Crystal, System, Method, Remark, Result
rupture of the Si–N linkage of Si(NH₂)F₂–NH₂ (a molecular model of silicon nitride) by HF and H₃O⁺ acting together in water, "3 additional explicit water molecules, 1 M preassociated etchant, associative pathway", PBE0-D3(BJ)/SMD//B3LYP-D4, this method missed its lab check, "Gibbs free energy at 25 °C of adduct intermediate Int5 referenced to the infinitely separated reactants -118.6 kJ mol⁻¹; relative free energy ΔG of the Si–N bond-breaking transition state TS5 at 25 °C (separated reactants taken as zero) -57.1 kJ mol⁻¹; G_rel of the product complex (25 °C, reference: infinitely separated reactants) -139.8 kJ mol⁻¹"
acid hydrolysis of the Si–N bond in the silicon nitride cluster model Si(NH₂)₂F-NH₂ by H₃O⁺ in aqueous solution, "microsolvated by 3 extra waters, 1 mol/L etchant, associative route", PBE0-D3(BJ)/SMD//B3LYP-D4, this method missed its lab check, "Gibbs free energy at 25 °C of adduct intermediate Int5 referenced to the infinitely separated reactants -49.7 kJ mol⁻¹; free energy at 25 °C of the 5th transition state, with 3 H transfers, taking the separated reactants as zero -45.8 kJ mol⁻¹; relative Gibbs energy of adduct IM6 at 25 °C (separated reactants = 0) -122.0 kJ mol⁻¹; Gibbs free energy of TS6 (Si-N bond cleavage) relative to the separated reactants at 25 °C -83.0 kJ mol⁻¹; G_rel of the product complex (25 °C, reference: infinitely separated reactants) -125.4 kJ mol⁻¹"
aqueous cleavage of the Si-N bond of Si(NHSiH3)2F-NHSiH3 (a cluster model of silicon nitride) by water (helped by NH4⁺), "microsolvated by 3 extra waters, 1 mol/L etchant, associative route", r2SCAN-D4/SMD//B3LYP-D4, this method missed its lab check, "Gibbs free energy at 25 °C of adduct intermediate Int5 referenced to the infinitely separated reactants 13.4 kJ mol⁻¹; TS4 Gibbs energy ΔG referenced to the separate reactants at 25 °C (Si–N bond rupture) 17.2 kJ mol⁻¹; G_rel of the product complex (25 °C, reference: infinitely separated reactants) -22.0 kJ mol⁻¹"
Ge-Ge bond oxidation by HO₂⁻ in water (Ge cluster model GeF₃-GeH₃), "3 additional explicit water molecules, 1 M etchant, stepwise oxidation", r2SCAN-D4/SMD//B3LYP-D4, this method missed its lab check, "Gibbs free energy at 25 °C of adduct intermediate Int5 referenced to the infinitely separated reactants 0.8 kJ mol⁻¹; Gibbs energy of the sixth transition state relative to the separated reactants (Ge-O forms, Ge-Ge breaks and Ge-O breaks, 25 °C) 11.9 kJ/mol; Gibbs energy of the sixth intermediate relative to the separated reactants (with the bond broken and nothing in its place, 25 °C) -56.0 kJ/mol; Gibbs energy of the seventh transition state relative to the separated reactants (Ge-O forms, O-O breaks and H transfer, 25 °C) -28.1 kJ/mol; G_rel of the product complex (25 °C, reference: infinitely separated reactants) -431.4 kJ mol⁻¹"